We ran PBEsol on HSE06 geometries on Ti_Zr–Hf_Zr in monoclinic ZrO2 (charge -1, spin 1/2, about C1 symmetry, nucleus: Ti with 7 O at 2.03 to 2.34 Å, part of the defect and with the most spin) (remark: transition-metal guests' couplings missed their lab check; much of the isotropic part may be the PAW potential's error; the orbital term is left out, and may be large) and found that its isotropic hyperfine parameter a for ⁴⁷Ti is 31.3 MHz.

We ran r2SCAN on HSE06 geometries on Ir_Ti in rutile (TiO2) (charge +2, spin 3/2, about D2h symmetry, nucleus: Ti with 6 O at 1.93 to 2.06 Å, 3.63 Å from the atom with the most spin, mean of 4 alike) (remark: hardly checked against measurements for such a metal; in a test radical the isotropic part was over 25% off the all-electron value) and found that its isotropic hyperfine parameter a for ⁴⁷Ti is -0.64 MHz and its A_dip(⁴⁷Ti) (A∥ = A_iso + 2A_dip) is -0.16 MHz.

When Zn_Ti in tetragonal SrTiO3 (charge -1, spin 1/2, about C1 symmetry, nucleus: Ti with 6 O at 1.86 to 2.04 Å, 1.96 Å from the atom with the most spin) is calculated with PBEsol on HSE06 geometries (remark: this charge is never the stable one; some of the distortion may be the host's own), the isotropic hyperfine parameter a for ⁴⁷Ti is 3.00 MHz, the A_dip(⁴⁷Ti) (A∥ = A_iso + 2A_dip) is 0.15 MHz, the C_Q(⁴⁷Ti) is 22.0 MHz and the integrated spin magnetization in the atom's Voronoi volume is -0.021 electrons.